rev-vdW-DF2 run on MnRuI6 (#12) (remark: doubtful) finished: E_f = -0.45 eV/atom
LDA run on Hg2Sn2Se3Te (Amm2) (remark: doubtful: it includes the strain energy of another functional's geometry) finished: E_f = -0.16 eV/atom
MS2 run on ordered In0.25Ga0.75As0.25P0.75 (#38) (remark: doubtful: it includes the strain energy of another functional's geometry) finished: E_f = -0.31 eV/atom
PBEsol run on MgTiCl6 (#148) finished: E_f = -1.66 eV/atom
r2SCAN+rVV10 run on HfWSe4 (#10) finished: E_f = -0.86 eV/atom
HSE06 run on WAu4 (I4/m) finished: E_f = 0.52 eV/atom
vdW-DF2 run on Sr3CaO (Pm-3m) finished: E_f = -1.11 eV/atom
HSE06 run on CuFe2IO6 (#146) (remark: not the ground state; doubtful: it includes the strain energy of another functional's geometry) finished: E_f = -0.82 eV/atom
vdW-DF-cx run on Sc5Co4Sb (#123) (remark: doubtful: it includes the strain energy of another functional's geometry) finished: E_f = -0.42 eV/atom
r²SCAN run on Rh5Co (#164) (remark: doubtful) finished: E_f = 0.02 eV/atom
r²SCAN run on NiAs-type ZrTe (#194) finished: E_f = -0.96 eV/atom
MACE-MPA-0 (machine-learned potential) run on NbWPt6 (#123) finished: E_f = -0.28 eV/atom
BLYP run on Nb5TaC3N3 (#156) (remark: doubtful: it includes the strain energy of another functional's geometry) finished: E_f = -0.80 eV/atom
MACE-MPA-0 (machine-learned potential) run on Pb7Se3Te4 (#160) finished: E_f = -0.49 eV/atom
vdW-DF2 run on ZnNiN (#123) finished: E_f = 0.06 eV/atom
PBEsol run on Ca3Sc2Cr2As2O5 (#139) finished: E_f = -2.28 eV/atom
PBEsol run on Cd2SnS2Te (#156) finished: E_f = -0.41 eV/atom
PBEsol run on Mn2CoGe (#123) finished: E_f = -0.13 eV/atom
r²SCAN run on GdInSe2 (#166) finished: E_f = -1.47 eV/atom
r²SCAN run on Fe2Mn (#71) (remark: not the ground state; doubtful) finished: E_f = 0.14 eV/atom
HSE06 run on Ba3Mg2Cu2Bi4 (#164) finished: E_f = -0.75 eV/atom
r²SCAN run on CdZnHfSe4 (#82) finished: E_f = -0.95 eV/atom
RPA@PBEsol run on TaCu2 (#71) (remark: doubtful: it includes the strain energy of another functional's geometry) finished: E_f = 0.14 eV/atom
WC run on Hf2RuPdP2 (#40) (remark: doubtful: it includes the strain energy of another functional's geometry) finished: E_f = -0.80 eV/atom
PET-OMat-S (machine-learned potential) run on HfTi5Sn4 (P4/m) finished: E_f = -0.26 eV/atom
r²SCAN run on Cs3FeSe4 (#139) (remark: not the ground state; doubtful: the cell isn't fully relaxed) finished: E_f = -0.82 eV/atom
PET-OMat-S (machine-learned potential) run on Nb4V (#87) finished: E_f = 0.05 eV/atom
r²SCAN run on LaNi4Si (Cmmm) (remark: doubtful: it includes the strain energy of another functional's geometry) finished: E_f = -0.52 eV/atom
LDA run on YZnGa (#44) (remark: doubtful: it includes the strain energy of another functional's geometry) finished: E_f = -0.60 eV/atom
PET-OMAD-S (machine-learned potential) run on Ti2S2SeTe (Pm) (remark: doubtful: it includes the strain energy of another functional's geometry) finished: E_f = -1.02 eV/atom
r²SCAN run on C6H12Bi2O8 (#2) (remark: doubtful: it includes the strain energy of another functional's geometry) finished: E_f = -0.55 eV/atom
MACE-MPA-0 (machine-learned potential) run on TiSiC2 (#186) finished: E_f = -0.12 eV/atom